DFT results

When Al1 La1 S1 Se1 (Pm, #6) is calculated with DFT-PBEsol, the bulk modulus is 68 GPa.